Computed values

- tetragonal Ruddlesden–Popper Ca3Mn2O7: DFT-r2SCAN highest magnetic moment on any atom 2.36 μ_B, magnetic polarization J 0.00 T, energy change from FM to the most stable non-FM ordering -89 meV per magnetic atom